{"formula": "BiSbS3", "sg": "P21/m", "case": "2D sheet, 2 layers", "xc": "r2SCAN meta-GGA", "ionization energy [eV]": 5.99}
{"formula": "ordered Sc0.8Ga0.2N(110) surface", "sg": "C2/m", "case": "5.9 Å film", "xc": "DFT (PBEsol)", "ionization energy [eV]": 3.50}